When N2V3 [R-3c, rhombohedral] is calculated with r2SCAN, the bulk modulus is 300 GPa. We ran r2SCAN+rVV10 on chalcopyrite As2MgSi and found that its bulk modulus is 67 GPa. We ran r2SCAN on As2O6Pd [P-31m, trigonal] and found that its bulk modulus is 167 GPa. When Bi2Pb2Se5 [P-3m1, trigonal] is calculated with r2SCAN+rVV10, the bulk modulus is 40 GPa. We ran r2SCAN on HfPtAu [P4/nmm] and found that its bulk modulus is 187 GPa. When Ga3GeSr4 [Pmm2, orthorhombic] is calculated with r2SCAN, the bulk modulus is 34 GPa. We ran r2SCAN+rVV10 on Sn3Te [P4/mmm, tetragonal] and found that its bulk modulus is 52 GPa. When AgMg2Sc2 [I4/mmm, tetragonal] is calculated with r2SCAN, the bulk modulus is 57 GPa. When Mo5TiV6 [Cmmm, orthorhombic] is calculated with r2SCAN, the bulk modulus is 211 GPa. We ran r2SCAN on AlS [R3m, rhombohedral] and found that its bulk modulus is 25 GPa. When Bi3S6Sc [R-3, rhombohedral] is calculated with r2SCAN+rVV10, the bulk modulus is 56 GPa. We ran r2SCAN on Ba3Bi4O12 [Im-3m, cubic] and found that its bulk modulus is 122 GPa. We ran r2SCAN on K2Zn6O7 [Pnnm] and found that its bulk modulus is 98 GPa. We ran r2SCAN+rVV10 on Sc2Te [Pnma, orthorhombic] and found that its bulk modulus is 75 GPa. We ran r2SCAN+U on PdV2O6 [P-1] and found that its bulk modulus is 77 GPa. When Cu2O7Pr4 [C2/m, monoclinic] is calculated with r2SCAN+rVV10, the bulk modulus is 127 GPa. When CdInLi3 [R3m, rhombohedral] is calculated with PBEsol, the bulk modulus is 34 GPa. When AgGaMgSe3 [C222, orthorhombic] is calculated with r2SCAN+rVV10, the bulk modulus is 57 GPa. When CeGaPt [Pnma, orthorhombic] is calculated with r2SCAN+rVV10, the bulk modulus is 105 GPa. We ran r2SCAN on Fe8TbV4 [I4/mmm, tetragonal] and found that its bulk modulus is 134 GPa. When GaO4ScZn [R3m, rhombohedral] is calculated with r2SCAN+rVV10, the bulk modulus is 189 GPa. When GaSi2Y6 [Immm, orthorhombic] is calculated with r2SCAN, the bulk modulus is 63 GPa. When O4PbSr2 [Pbam, orthorhombic] is calculated with r2SCAN, the bulk modulus is 104 GPa. When SrCa2Ag [Cmcm] is calculated with r2SCAN, the bulk modulus is 21 GPa. When HgNa2S4Sn [I-4, tetragonal] is calculated with r2SCAN, the bulk modulus is 31 GPa. When Ni3PtAl4 [P4/mmm] is calculated with r2SCAN, the bulk modulus is 183 GPa. We ran r2SCAN on AuGeSc [P63mc, hexagonal] and found that its bulk modulus is 112 GPa. We ran r2SCAN on CP2Sc4 [Pbam, orthorhombic] and found that its bulk modulus is 106 GPa. We ran r2SCAN on Ni7Ti6 [I4/mmm, tetragonal] and found that its bulk modulus is 172 GPa. When CuF6Pt [P-1, triclinic] is calculated with r2SCAN, the bulk modulus is 45 GPa. We ran r2SCAN on Co7Ge3 [C2/m] and found that its bulk modulus is 191 GPa. We ran r2SCAN+rVV10 on AlKTe2 [I4/mcm, tetragonal] and found that its bulk modulus is 24 GPa.